{"compound": "bare tungsten(110)", "system": "MoOCl4 adsorbed on a full inhibitor layer of pyridine (bound by pyridine → C5H4N* + ½ H2; 4.7 per nm²), less one molecule per cell,, 1.48 nm² cell, gas at 10 Pa", "method": "transition-state theory on r2SCAN+rVV10", "remark": "not checked against measurements; the inhibitors move aside, over an unknown barrier; with estimated vibrations", "base-10 logarithm of the equilibrium fractional coverage of the intact adsorbate at 400 °C, without reactions": 0.0}
{"compound": "OH-terminated amorphous Al₂O₃ (7.2 OH nm⁻²)", "system": "Mo(CO)6 adsorbed on a full inhibitor layer of butanoic acid (bound by nPrCOOH + OH* → C4H7O2* + H2O; 4.5 per nm²), 1.11 nm² cell, gas at 10 Pa", "method": "transition-state theory on r2SCAN+rVV10", "remark": "not checked against measurements; one patch of a glass that a learned potential made; the slab has a lower form; with estimated vibrations", "base-10 logarithm of the equilibrium fractional coverage of the intact adsorbate at 250 °C, without reactions": -8.5}
{"compound": "bare ruthenium(0001)", "system": "tetrakis(dimethylamido)hafnium adsorbed, 1.01 nm² cell, gas at 10 Pa", "method": "transition-state theory on r2SCAN+rVV10", "remark": "crowded by its periodic images", "base-10 logarithm of the equilibrium fractional coverage of the intact adsorbate at 250 °C, without reactions": 0.0}
{"compound": "methylated a-SiO₂ slab modeling SiOCH, bearing 2.8 Si-CH₃ groups and 1.4 OH groups per nm²", "system": "CF3COOH adsorbed, 1.45 nm² cell, gas at 10 Pa", "method": "transition-state theory on ωB97M-V//r2SCAN+rVV10", "remark": "not checked against measurements; one patch of a glass that a learned potential made; the slab may have a lower form", "base-10 logarithm of the equilibrium fractional coverage of the intact adsorbate at 250 °C, without reactions": -6.5}
{"compound": "a-Si₃N₄ with 4.3 NH₂/nm² and 4.3 NH/nm²", "system": "bis(2,4-dimethylpentadienyl)ruthenium adsorbed on a full inhibitor layer of acetic acid (bound by AcOH + NH2* → C2H3O2* + NH3; 4.3 per nm²), less one molecule per cell,, 1.16 nm² cell, gas at 10 Pa", "method": "transition-state theory on ωB97M-V//r2SCAN+rVV10", "remark": "not checked against measurements; one patch of a glass that a learned potential made; the slab has a lower form; with estimated vibrations", "base-10 logarithm of the equilibrium fractional coverage of the intact adsorbate at 250 °C, without reactions": -5.6}
{"compound": "bare Cu(111)", "system": "tetrakis(tert-butoxo)hafnium adsorbed, 1.48 nm² cell, gas at 10 Pa", "method": "transition-state theory on optB88-vdW//r2SCAN+rVV10", "remark": "not checked against measurements", "base-10 logarithm of the equilibrium fractional coverage of the intact adsorbate at 250 °C, without reactions": -5.6}
{"compound": "clean TiN(100)", "system": "MoO2Cl2 adsorbed on a full inhibitor layer of hexamethyldisilazane (bound by SiMe3(NHSiMe3) → Si2C6H18N* + ½ H2; 1.7 per nm²), 1.78 nm² cell, gas at 10 Pa", "method": "transition-state theory on optB88-vdW//r2SCAN+rVV10", "remark": "not checked against measurements; its electronic state is in doubt; with estimated vibrations", "base-10 logarithm of the equilibrium fractional coverage of the intact adsorbate at 400 °C, without reactions": 0.0}
{"compound": "OH-terminated amorphous TiO₂ (4.1 OH nm⁻²)", "system": "tetrakis(dimethylamido)hafnium adsorbed on a full inhibitor layer of acetylacetone (enol) (bound by Hacac + OH* → C5H7O2* + H2O; 2.0 per nm²), less one molecule per cell,, 1.46 nm² cell, gas at 10 Pa", "method": "transition-state theory on optB88-vdW//r2SCAN+rVV10", "remark": "not checked against measurements; one patch of a glass that a learned potential made; with estimated vibrations", "base-10 logarithm of the equilibrium fractional coverage of the intact adsorbate at 250 °C, without reactions": -2.1}
{"compound": "bare molybdenum(110)", "system": "MoCl5 adsorbed on a full inhibitor layer of 1,3-dimethylimidazol-2-ylidene (bound by IMe → C5H7N2* + ½ H2; 2.6 per nm²), 1.54 nm² cell, gas at 10 Pa", "method": "transition-state theory on rev-vdW-DF2//r2SCAN+rVV10", "remark": "not checked against measurements; with estimated vibrations", "base-10 logarithm of the equilibrium fractional coverage of the intact adsorbate at 400 °C, without reactions": 0.0}
{"compound": "OH-terminated amorphous Ta₂O₅ (4.7 OH nm⁻²)", "system": "MoCl5 adsorbed on a full inhibitor layer of butanethiol (bound by BuSH + OH* → C4H9S* + H2O; 3.1 per nm²), 1.27 nm² cell, gas at 10 Pa", "method": "transition-state theory on optB88-vdW//r2SCAN+rVV10", "remark": "not checked against measurements; one patch of a glass that a learned potential made; other bonds change too; the slab has a lower form; with estimated vibrations", "base-10 logarithm of the equilibrium fractional coverage of the intact adsorbate at 400 °C, without reactions": -2.8}
{"compound": "bare Si(100), with buckled dimers (p(2×2))", "system": "BCl3 adsorbed, 1.18 nm² cell, gas at 10 Pa", "method": "transition-state theory on HSE06-D3(BJ)//r2SCAN+rVV10", "remark": "not checked against measurements", "base-10 logarithm of the equilibrium fractional coverage of the intact adsorbate at 250 °C, without reactions": -1.8}